First-principles data

Calculations on the initial uptake of tricarbonyl(trimethylenemethane)ruthenium after the inhibitor hexafluoroacetylacetone (enol) (100 Pa; a layer with a one-molecule gap in each cell wherever it stays) on clean (100) face of TiN versus amorphous Si₃N₄ carrying 4.3 NH₂ and 4.3 NH groups per square nanometer (precursor at 10 Pa) with transition-state theory on rev-vdW-DF2//r2SCAN+rVV10 (no better than guessing on published processes) (remark: this method missed its lab check on sticking probabilities; first steps on ideal surfaces, not a film's selectivity; one patch of a glass that a learned potential made; the limits are for a further step that takes 1 s or no time; the slab has a lower form; this approach missed its lab check on selectivity; uptake on Si3N4 may be too low; uptake on TiN(100) is rough) yield a lower-bound estimate of the decadic logarithm of the uptake-rate ratio of TiN(100) to Si₃N₄ at 150 °C of -17.6, a lower-bound estimate of the decadic logarithm of the uptake-rate ratio of TiN(100) to Si₃N₄ at 250 °C of -16.7, a lower-bound estimate of the decadic logarithm of the uptake-rate ratio of TiN(100) to Si₃N₄ at 350 °C of -16.1, an upper estimate of the log10 relative uptake rate, TiN (100) versus Si₃N₄, at 150 °C of -6.2, an upper estimate of the log10 relative uptake rate, TiN (100) versus Si₃N₄, at 250 °C of -2.9 and an upper estimate of the log10 relative uptake rate, TiN (100) versus Si₃N₄, at 350 °C of -1.5.